## CGeSn2 (space group Pmc21, #26)
r2SCAN results
a-axis lattice constant: 3.910 angstrom
b-axis lattice constant: 6.871 angstrom
unit-cell parameter c: 6.473 angstrom
calculated density: 6.151 g/cc
average nearest-neighbour interatomic distance: 2.323 angstrom
average distance from Sn to its 2 nearest neighbors: 2.253 angstrom